First-principles data

CCSD(T)//ωB97X-D3(BJ) predicts that the gas-phase reaction e + Hf(NH3) → Hf⁺ + NH3 + 2e (remark: not checked against measurements; an atom's spin-orbit lowering may be too small) has a thermochemical threshold energy at 0 K of 7.00 eV. LAK + Boltzmann transport with a constant mean free path gives YCI [C2/m] (r2SCAN structure, axes b < a < c) (remark: the same calculation in r2SCAN missed its lab check; without dispersion, so weakly bound layers or chains may lie too far apart; so anisotropic that a polycrystal's value can lie far from the mean; numerically unsure, as it hardly conducts in one direction) an ordinary weak-field Hall coefficient at 295 K (negative if electron-like) (averaged over directions) of 19.2 ×10⁻¹⁰ m³/C. transition-state theory on rev-vdW-DF2//r2SCAN+rVV10 gives the etch step (*Si)3SiH + H2O(g) → (*Si)3Si(OH) + H2(g) (H2O replacing H) on Si(111) covered by 1 ML H (one per top Si atom) (1.15 nm² cell) (remark: r2SCAN+rVV10 missed its lab check on barriers) a log10 of the rate of crossing the barrier in s⁻¹ (from the gas at 1 Torr, per free site, 25 °C) of -19.3, a log10 of the rate of crossing the barrier in s⁻¹ (from the gas at 1 Torr, per free site, 250 °C) of -9.9 and a log10 of the rate of crossing the barrier in s⁻¹ (from the gas at 1 Torr, per free site, 600 °C) of -4.7. PBE0-D3(BJ)//ωB97X-D3(BJ) gives gaseous Mo(CO)4(PF3) (name: tetracarbonyl(trifluorophosphine)molybdenum) (remark: not checked against measurements) a vertical ionization energy of 8.64 eV, an adiabatic ionization energy of 8.32 eV, a vertical electron affinity of 1.90 eV, an adiabatic electron affinity of 2.16 eV and an anion vertical detachment energy of 2.46 eV. vdW-DF2 gives W(CO)6 adsorbed on Ru(0001)-(2×2)-O with 0.25 ML O in hcp hollows (coverage 0.99 per nm², intact) (remark: at best metastable, as a reacted form is lower in r2SCAN+rVV10) a shortest bond from adsorbate W to surface Ru of 2.98 Å. scalar-relativistic Hartree-Fock gives the P + Ta system (two neutral atoms in free space) (lowest electronic state found, spin-unrestricted) (remark: unlike r2SCAN's) a net number of unpaired spins (0.25 Å apart) of 2, a net number of unpaired spins (1 Å apart) of 4, a net number of unpaired spins (1.1 Å apart) of 4, a net number of unpaired spins (1.2 Å apart) of 4, a net number of unpaired spins (1.5 Å apart) of 4 and a net number of unpaired spins (1.8 Å apart) of 2. DD-r2SCAN gives Te(O) in β-Ga2O3 [C2/m] (on the O site with 3 Ga neighbours at a mean 1.91 Å, net spin 0 μB at charge +2 and 1 μB at charge +1) (remark: a lower electronic state was found; one charge is never the lowest (negative U); such values missed their lab check) a relaxation energy (charge +2, from the geometry of charge +1) of 1.97 eV and a relaxation energy (charge +1, from the geometry of charge +2) of 2.00 eV. PBEsol ΔSCF on r2SCAN+rVV10 geometries gives a surface O atom (bonded to 3 Hf, and to Cl of the adsorbate; 2.5 Å below the adsorbate-free surface's top heavy atom) beside intact adsorbed ClF3 on amorphous HfO2 with 6.7 OH per nm² (coverage 0.84 per nm²) (remark: its lab check passed, but had no case like this; one small patch, and a learned potential made the glass; at best metastable, as a reacted form is lower) a core-level O 1s binding energy (from the vacuum level of the adsorbate-free surface, calibrated to one measured line) of 535.35 eV and a core-level O 1s binding-energy shift (relative to the substrate's own line) of 0.84 eV.